Computed values

With r2SCAN meta-GGA, we obtain for a neutral O-site vacancy in NaSr7Ir4Ta4O24 in P1, triclinic (in the oxygen-rich limit) a formation energy E_f of 4.40 eV.
Calculations on CaSn3O7 in P-1, triclinic with r2SCAN meta-GGA yield a G of 63 GPa and an E of 168 GPa.
With r2SCAN meta-GGA, we obtain for Mg2Ni3Cu in R-3m, rhombohedral a magnetization M of 0.00 Bohr magnetons per atom.
With r2SCAN meta-GGA, we obtain for BaAg35 in P-6m2, hexagonal a heat of formation of 0.03 eV/atom.